DFT results

Al7Co2Nb2Ta (Cm), uniaxial [010] strain of -0.75% | r2SCAN meta-GGA | largest Ta–ligand distance in the first coordination shell: 2.884 Å | strain averaged over the two transverse directions: 0.138 %
LaLu2O7Ta (Cmcm), (001) biaxial strain, ε = +1.5% | r2SCAN meta-GGA | largest Ta–ligand distance in the first coordination shell: 1.996 Å | perpendicular strain ε_⊥ along the (001) normal: -0.966 %
Pd2Ru3Ta3 (Pmmm), (100) biaxial strain, ε = -0.75% | r2SCAN meta-GGA | largest Ta–ligand distance in the first coordination shell: 2.939 Å | perpendicular strain ε_⊥ along the (100) normal: 0.725 %
HfSe6SnTa (Cm), under an applied pressure of 1.5 GPa | r²SCAN+D3(BJ) | largest Ta–ligand distance in the first coordination shell: 2.604 Å | relative volume change: -4.221 %